Calculated properties

| Formula | Symmetry | Functional | Result |
|---|---|---|---|
| Na2CdGe2S6 | #9 | r²SCAN | minimum Ge–S interatomic distance 2.16 Å; minimum Cd–S interatomic distance 2.53 Å; minimum Na–S interatomic distance 2.81 Å |
| CrFe2GaC | #123 | r²SCAN | minimum Fe–C interatomic distance 1.91 Å; minimum Cr–C interatomic distance 1.94 Å; minimum Cr–Ga interatomic distance 2.70 Å |
| Hf2Au8Al | #71 | r²SCAN | minimum Au–Al interatomic distance 2.53 Å; shortest Au–Au bond length 2.83 Å; minimum Hf–Au interatomic distance 2.83 Å |
| Ni2PdGe2 | #71 | r²SCAN | minimum Ni–Ge interatomic distance 2.35 Å; minimum Pd–Ge interatomic distance 2.50 Å |
| Ba2ScPd7P3 | #119 | r²SCAN | minimum Pd–P interatomic distance 2.42 Å; shortest Pd–Pd bond length 2.80 Å; minimum Sc–Pd interatomic distance 2.80 Å; minimum Ba–P interatomic distance 3.17 Å |
| MgZr4(PO4)6 | #7 | r²SCAN | minimum P–O interatomic distance 1.51 Å; minimum Mg–O interatomic distance 1.99 Å; minimum Zr–O interatomic distance 1.99 Å |
| C10H6O2S2 | #14 | r2SCAN+rVV10 | minimum C–H interatomic distance 1.08 Å; minimum C–O interatomic distance 1.23 Å; shortest C–C bond length 1.38 Å; minimum C–S interatomic distance 1.70 Å |
| CaRhPdP2 | I-4m2 | r²SCAN | shortest P–P bond length 2.17 Å; minimum Pd–P interatomic distance 2.44 Å; minimum Rh–P interatomic distance 2.44 Å; minimum Ca–P interatomic distance 3.07 Å |